First-principles data

Crystal; Symmetry; Functional; Result
Sc3Zn9Al2; Immm; r2SCAN; "volume-normalised absorption cross-section of a small spherical particle in water over 400–700 nm 15 μm²/μm³; volume-normalised absorption cross-section of a small spherical particle in water over 700–1350 nm 5.1 μm²/μm³"
MnSn2B2O6; C2/m; r2SCAN+U+rVV10; "mean Mn Bader volume 10.1 Å3; mean Sn Bader volume 23.0 Å3; mean B Bader volume 1.6 Å3; mean O Bader volume 14.2 Å3"
AgAu2Sn2; Immm; r2SCAN; "color coordinate L* 91; colour parameter a* 2; b* 0.00; C* (CIELAB color) 2"
AlGa2Nb; I-4m2; r2SCAN; "Al quadrupolar coupling constant CQ (absolute value) 4.16 MHz; highest NQR transition frequency for Al 1.25 MHz"
CuHf2BaAs4; Cmcm; r2SCAN; E_form -1.0 eV atom⁻¹
CaIrZn2; Cmcm; r2SCAN; "volume-normalised absorption cross-section of a small spherical particle in water over 400–700 nm 16 μm²/μm³; volume-normalised absorption cross-section of a small spherical particle in water over 700–1350 nm 5.8 μm²/μm³"
Zr2AgAl3; R-3m; r2SCAN; "net magnetization 0.17 T; electron spin polarisation at εF -25 %"
TiNi4P2; P42/mnm; r2SCAN; "elastic constant C11 290 GPa; elastic constant C12 148 GPa; elastic constant C13 174 GPa; elastic constant C33 306 GPa; elastic constant C44 95.4 GPa; elastic constant C66 78.1 GPa"